| crystal | symmetry | functional | result |
|---|---|---|---|
| CaAgP | P-62m, No. 189 | r²SCAN | magnetic moment 0.00 μ_B/atom |
| NaBeWN3 | Cmcm, No. 63 | PBE | magnetic moment 0.00 μ_B/atom |
| RhBe | Pm-3m, No. 221 | PBE | incompressibility 212 GPa |
| UNiP | P63/mmc | r²SCAN | magnetic moment 0.00 μ_B/atom |
| TlCd2AuTe3 | Cmcm | r2SCAN+rVV10 | density 7.68 g/cm^3; cohesive energy 2.67 eV/atom; electronic DOS g(E_F) 0.029 per eV per atom |
| ScPt2Sn | P63/mmc, No. 194 | r²SCAN | G 52.6 GPa; Young modulus 142 GPa |
| Cs10Fe2O3Te5 | P-3m1, No. 164 | r2SCAN+rVV10 | magnetic moment 0.00 μ_B/atom |
| Mg3Ni2Sb | Fmm2, No. 42 | PBE | volume per atom 17.5 A^3/atom |